Calculated properties

Mo6IrPt in Pm-3, Ag(Pt), 1 of 4 replaced; DFT (r2SCAN); substitution energy 2.10 eV
NiAl2 in P-3m1, (11-20) facet, 11.1 Å thick film; DFT (PBEsol) (remark: doubtful); density of states within about 0.2 eV of the Fermi energy 0.529 states/eV per atom
1T-SnSe2 in P-3m1, sheet, 1 layer; PBE+D3(BJ); calculated lowest direct bandgap 1.131 eV [experimental value: bulk SnSe2 (CdI2 type, P-3m1): smallest direct gap = 1.97 eV (single crystal, 77 K, allowed direct transitions, optical absorption edge)]
ordered Cs0.25Rb0.75F in Pm-3m; PET-MAD-S 1.6 (machine-learned potential); ΔHf -2.88 eV atom⁻¹